Calculated properties

compound, symmetry, system, method, remark, result
"fluorinated rutile SnO2(110), with 9.3 F per nm²", -, "reaction Sn* + 4 F* + NH3(g) → Sn vacancy + SnF4(NH3)(g) at a top Sn atom (originally bonded to 5 O and 1 F), 1.29 nm² cell", r2SCAN+rVV10, not checked against measurements; sensitive to the slab's thickness, overall energy of reaction per atom etched 4.58 eV
"CHCC* → CCC* + H* step on a η2-CuAl(001) slab with Al/Cu termination, Miller indices referred to axes b < c < a", -, -, harmonic transition-state theory on r2SCAN+rVV10//rev-vdW-DF2, the same calculation in rev-vdW-DF2 missed its lab check on barriers, "base-10 logarithm of the forward reaction rate constant in s⁻¹ at 200 °C -9.9; base-10 logarithm of the forward reaction rate constant in s⁻¹ at 300 °C -5.8; base-10 logarithm of the forward reaction rate constant in s⁻¹ at 400 °C -2.9; log10(k_rev/s⁻¹) at 300 °C, per site at unit coverages 6.1"
B4 zinc(II) oxide, -, "S-for-O substitution (S_O), charge 0, C3v symmetry, local vibrational mode: the 2nd highest of 2, mainly a stretch of Zn-S, in a phonon gap", PBEsol at r2SCAN's lattice, "its lab check passed, but had no case like this", ω_harm 346 1/cm
interstitial nitrogen just below the Al/Ni-terminated (110) surface of NiAl, -, "weakest-bound N at 5.7 atoms/nm² (4/cell), most stable subsurface site at depth ≤ 2.15 Å, others still adsorbed", rev-vdW-DF2, -, signed vertical distance of N above the clean slab's top atoms -1.58 Å; minimum N–Ni interatomic distance 1.90 Å; minimum N–Al interatomic distance 1.95 Å; nearest-neighbor N–N distance between this atom and the rest of the layer 2.77 Å; partial charge on N from Bader analysis -1.95 e
amorphous indium gallium zinc oxide with an atomic ratio of In:Ga:Zn = 1:2:1, -, "O atom (bonded to 2 In and 1 Ga at 1.82 to 2.18 Å), defect-free quenched configuration #6", r2SCAN meta-GGA, such values missed their lab check; a learned potential made the glass, ¹⁷O quadrupole coupling C_Q (eQV_zz/h) 5.26 MHz; EFG asymmetry parameter η 0.38
O/Al(110) at a coverage of 1.1 atoms/nm², -, "recoil ejection of AlO from the surface, kick along the outward normal to the group AlO as a whole with ligands that it shared with its neighbours, which has 6 Al-Al and 2 O-Al bonds to the surface and whose Al lies 0.43 Å below the highest atom, 0.90 nm² cell at 0 K", PBEsol on r2SCAN geometries, the same calculation in r2SCAN missed its lab check on differences between elements' cohesive energies, unrelaxed removal energy of neutral AlO (all atoms fixed) 5.93 eV
ferroelectric o-phase (Pca21) Hf0.5Zr0.5O2 (001) layer between two grounded Ti-terminated TiN (111) contacts, -, "8 cation planes thick, ordered alloy, rock-salt TiN strained to fit the film, abrupt single-domain model, polarization counted from cubic fluorite, with 1/2 O added and 1/2 H added for each outermost cation at its top interface, polarized toward the top interface", LDA on r2SCAN+rVV10 geometries, not checked against measurements; the reference film became distorted at an interface; includes any change in the interface's reconstruction, "interface hydroxylation energy vs. O2 and H2 at 0 K, without corrections -6.43 eV per OH added"
gaseous BMe3(SMe2)⁻, -, "doublet, in loosely held pieces, anion of: (dimethyl sulfide)trimethylboron", ωB97X-D3(BJ), the ion is at best metastable, stockholder (Hirshfeld) charge on B -0.01 e; Hirshfeld atomic spin population of boron 0.00
gaseous ErC14H19O in the saturated vapor over solid Er2(OtBu)2(C5H5)4, -, "molecular crystal, space group P21/c, 2 formula units per primitive cell", rev-vdW-DF2, "this method missed its lab check on differences between like compounds; melting and decomposition are ignored; this method overstates metal-organics' vapor pressures, on average over tenfold; a very soft mode may overstate the entropy and pressure; this functional's sublimation energies depend on the pseudopotentials", amount fraction at the temperature at which the equilibrium vapour pressure is 1 Torr 0.98
amorphous oxide of In and Zn in the atomic ratio 1:3, -, "O atom (bonded to 4 Zn; 2.75 Å from the defect) at an O vacancy holding one H (charge -1; as H on metal; the missing O was bonded to 1 In and 3 Zn; nearest metals Zn at 1.9 Å, Zn at 2.0 Å, Zn at 2.1 Å, In at 2.2 Å and Zn at 3.1 Å)", HSE06 on r2SCAN geometries, "such values missed their lab check; a learned potential made the glass; it may ionize in a larger cell; metals trap two of the electrons, and in HSE06 such forms are almost never as stable as charge +1", ¹⁷O quadrupole coupling C_Q (eQV_zz/h) -1.88 MHz
polar orthorhombic (Pca21) ZrO2 with N on 3.12% of the anion sites and compensating vacancies on 1.56% of the O sites, -, "(001) film at 0% biaxial strain, Zr32O61N2 cell, uniform polarization reversal with oxygen crossing the cation planes, through Pbcm", r2SCAN meta-GGA, not checked against measurements, "switching barrier Eb 160.1 meV per formula unit; ΔE(reversed − initial), same dopant site occupancy 18.3 meV per formula unit; switched charge density along c divided by two (Ps) 67.5 μC cm⁻²"
amorphous oxide of Ga and Zn in the atomic ratio 1:2, -, "Zn atom (with a share of the trapped electrons; neighbours O at 2.02, 2.12 and 2.18 Å; nearest metal Ga at 2.40 Å; 1.76 Å from the defect) at an O vacancy holding one H (charge -1; as H on metal; the missing O was bonded to 2 Ga and 1 Zn; nearest metals Zn at 1.8 Å, Ga at 1.9 Å, Ga at 2.1 Å, Zn at 2.7 Å and Ga at 3.4 Å)", LAK on r2SCAN geometries, "such values missed their lab check; a learned potential made the glass; metals trap two of the electrons, and in HSE06 such forms are almost never as stable as charge +1", ⁶⁷Zn quadrupolar coupling constant C_Q -24.4 MHz; EFG asymmetry parameter η 0.53
bare W(110) surface, -, "O atom (bonded to 3 W of the surface) of reacted SOCl2 (split into S (on W), O (on W) and 2 × Cl (on W)), coverage 0.88 × 10¹⁴ cm⁻²", RPBE ΔSCF on r2SCAN+rVV10 geometries, "its lab check passed, but had no case like this; other products may be lower", O 1s core-level binding energy relative to EF (calibrated against one experimental peak) 530.59 eV
amorphous indium gallium zinc oxide with an atomic ratio of In:Ga:Zn = 1:1:4, -, "O atom (bonded to 1 In and 3 Zn; 3.42 Å from the defect) at interstitial H (charge -1; as a hydroxyl; nearest metals Zn at 2.5 Å, Zn at 2.5 Å, In at 2.7 Å, Zn at 2.7 Å and Zn at 2.8 Å)", r2SCAN meta-GGA, "not checked against measurements; a learned potential made the glass; metals trap two of the electrons, and in HSE06 such forms are almost never as stable as charge +1; includes a lasting rearrangement of the glass; without the cell's charged background, about 0.2 eV higher per unit of positive charge; with the core hole its sign may differ", initial-state O 1s core-level binding energy shift relative to the O average in the defect-free film 0.18 eV; change in the atom's initial-state O 1s binding energy on introducing the defect 0.26 eV
"reconstructed amorphous Al2O3 with OH, then OH replaced by F at 5.4 per nm²", -, "recoil ejection of AlF from the surface, AlF with its shared ligands kicked outward normal to the surface, its Al bonded to 3 surface O atoms and its F atoms making 1 bonds to surface Al, Al 2.24 Å under the uppermost atom, 1.11 nm², 0 K", r2SCAN meta-GGA, a learned potential made the glass, average net atomic charge (Bader) per O atom bonded to it before the recoil is applied -1.65 e
vapor-phase conversion of MoF5 and SiH(CH3)3 into MoHF4 and SiF(CH3)3 by exchange of ligands, -, -, transition-state theory with Eckart tunneling on r2SCAN-D4//ωB97X-D3(BJ) (ωB97X-V for some structures), not checked against measurements, log10 k_HPL at 100 °C (k in cm³/molecule/s) -16.6; log10 k_HPL at 200 °C (k in cm³/molecule/s) -16.3; log10 k_HPL at 300 °C (k in cm³/molecule/s) -16.1; log10 k_HPL at 400 °C (k in cm³/molecule/s) -15.9
glassy CaMgSi2O6, -, "reaction Si-O + HF → Si-F + H-O of one molecule with one Si-O bond, at one 1.91 Å bond picked for a low product, with the attacked Si bonded to 5 O, and the leaving O to 2 Si and 1 Mg at angles of 93° and 138° to the bond, in the product", r2SCAN+rVV10, a learned potential made the glass; other bonds change too; the molecule splits at another bond first, internuclear distance r between the attacked silicon and the leaving oxygen 2.94 Å; r(Si_attacked–F_molecule) 1.79 Å; distance between the F of the molecule and the transferred H 3.80 Å; distance d(O–H) between the leaving and transferred atoms 1.12 Å
gaseous Al(NMe2)2, -, name: bis(dimethylamido)aluminium, binary-encounter-Bethe (BEB) theory on G0W0 levels//ωB97X-D3(BJ), not checked against measurements, ionization rate constant Kiz for Maxwellian electrons at Te = 2 eV 1.1e-15 m³/s; ionization rate constant Kiz for Maxwellian electrons at Te = 3 eV 6.5e-15 m³/s; ionization rate constant Kiz for Maxwellian electrons at Te = 5 eV 3.4e-14 m³/s; ionization rate constant Kiz for Maxwellian electrons at Te = 10 eV 1.6e-13 m³/s
gaseous GeCl2(NHMe2), -, name: dichloro(dimethylamine)germanium, G0W0@ωB97X-D3(BJ)//ωB97X-D3(BJ), -, "ionization energy of occupied level 13, counted from the highest, degenerate levels grouped 18.3 eV"
gas-phase reaction CH3CH2NH2 → C2H4 + NH3, -, -, CCSD(T)//PBE0-D3(BJ), -, ΔH_298K of reaction 56.4 kJ/mol
bare Ag(111) surface, -, "surface Ag atom (bonded to H and 9 Ag, and to N of the adsorbate; 0.1 Å above the adsorbate-free surface's top heavy atom) beside the adsorbed product of the step N2H4 → NHNH2* + H* (N2H4 dissociates at a bond to H), coverage 0.87 × 10¹⁴ cm⁻²", PBEsol ΔSCF on r2SCAN+rVV10 geometries, the product may have lower forms, Ag 3d5/2 core-level binding energy relative to EF (calibrated against one experimental peak) 368.09 eV; XPS chemical shift of Ag 3d5/2 from the substrate component -0.23 eV
orthorhombic hafnium dioxide (HfO2), Pca2_1, "In-for-Hf substitution (In_Hf), total magnetization (μB): 1 for q = 0, 0 for q = -1", r2SCAN meta-GGA, the same atoms are lower as another defect, "generalized coordinate change ΔQ, charge states 0/-1 2.50 amu^½ Å; largest atomic displacement between the 0 and -1 charge states 0.12 Å"
O-doped wurtzite Al0.75Sc0.25N with O on 6.25% of anion sites and charge-compensating vacancies on 2.08% of cation sites, -, "(0001) film, equibiaxial strain +2%, one SQS realization (Al35Sc12N45O3), lowest unconstrained path found for polarization switching in 48 f.u.", DFT (PBEsol), not checked against measurements, switching barrier Eb 54.9 meV per formula unit
amorphous oxide of Ga and Zn in the atomic ratio 1:1, -, "O atom (bonded to 2 Ga at 1.82 to 1.83 Å), defect-free quenched configuration #8", HSE06 on r2SCAN geometries, "such values missed their lab check; a learned potential made the glass; the sign means little, as η is near 1", ¹⁷O quadrupole coupling C_Q (eQV_zz/h) -5.06 MHz
bare Pt(111), -, "C atom (in C5MoO5; bonded to O and Mo) of reacted Mo(CO)6 (split into C5MoO5 (on Pt) and CO (on Pt)), coverage 0.94 per nm²", RPBE ΔSCF on r2SCAN+rVV10 geometries, "not checked against measurements; other products may be lower; a charge-transfer final state, so the main line may lie higher", C 1s core-level shift (work function of the adsorbate-free surface added) with respect to C bound to O and Mo in gaseous molybdenum hexacarbonyl -1.89 eV
amorphous In-Zn oxide (In:Zn = 1:2), -, "O atom (bonded to 4 Zn; 3.46 Å from the defect) at an O vacancy with one H 2.4 Å away (charge -1; as H on metal; the missing O was bonded to 2 In and 2 Zn; the metals nearest to the vacant site are In at 1.8 Å, Zn at 2.2 Å, In at 2.4 Å, Zn at 2.4 Å and Zn at 3.5 Å)", LAK on r2SCAN geometries, "such values missed their lab check; a learned potential made the glass; it may ionize in a larger cell; metals trap two of the electrons, and in HSE06 such forms are almost never as stable as charge +1", ¹⁷O quadrupole coupling C_Q (eQV_zz/h) 1.90 MHz
activated complex of the gas-phase reaction in which SiHCl3 silylates IrCl(CO)3 to yield Ir(SiCl3)(CO)3 and HCl, -, step 1 of 2 on the singlet surface, ωB97X-D3(BJ), -, H–Cl distance (bond formed in the reaction) 2.74 Å; Mayer bond order for the hydrogen–chlorine bond established in the course of the reaction 0.00
quartz-type germanium oxide, -, vanadium-for-Ge substitution, HSE06 hybrid DFT, this method missed its lab check on levels, "ZPL for capture of a valence-band hole (initial charge state 0) 3.30 eV; Franck-Condon shift dFC for capture of a hole by a center of charge 0 1.16 eV; ⟨ħω⟩ (h⁺ capture, initial q = 0) 98 meV; lower limit on the Huang–Rhys factor for hole capture by a center of charge 0 11.9; classical nonradiative hole-trapping barrier (defect charge 0 before capture) 0.99 eV; emission peak energy for radiative hole capture in charge state 0 2.14 eV"
gaseous AlMe(NH2), -, name: amido(methyl)aluminium, binary-encounter-Bethe (BEB) theory on Hartree-Fock orbitals with an ωB97M-V threshold, this method missed its lab check, maximum total electron-impact ionization cross section 9.08 Å²
substitutional C at the O site in an amorphous HfO2 stack between TiN(001) electrodes, -, "d = 2.3 Å from the electrode's outermost plane, interface 1, 2 Hf + 1 Ti coordination, 8.6×10¹³ cm^-2", DFT (PBEsol), one site in one model; includes another atom's leaving its site, number of electrons transferred from the defect to the electrode (Bader) -0.73; atoms-in-molecules (AIM) net charge on the carbon atom -1.74 e
cubic boron monoarsenide (BAs), F-43m, "[100] tensile test at a constant confining pressure of 4 GPa, other stresses relaxed, stress and strain measured from the hydrostatically compressed state", r2SCAN meta-GGA, not checked against measurements, "theoretical tensile strength, taken at the first true-stress peak 58.1 GPa; ε_eng at peak tensile stress 32.5 %"
glassy GeSe, -, "reaction Ge-Ge + H2O → Ge-OH + H-Ge of one molecule with one Ge-Ge bond, at one 2.65 Å bond picked for a low transition state, with the attacked Ge bonded to 2 Se and 2 Ge, and the leaving Ge to 2 Se and 2 Ge at angles of 99°, 108° and 140° to the bond, with the molecule beside it, before it reacts", r2SCAN+rVV10, a learned potential made the glass, attacked germanium to leaving germanium distance 2.72 Å; r(Ge_attacked–O_molecule) 3.64 Å; distance between the O of the molecule and the transferred H 0.98 Å; distance d(Ge–H) between the leaving and transferred atoms 2.35 Å